When triclinic B6As3PSb2 [P1] is calculated with r2SCAN+D3(BJ)-ATM (remark: doubtful: it includes the strain energy of another functional's geometry), the energy of mixing from B3As2Sb and B3P2Sb in the Imm2 structure is 2.697 meV/atom.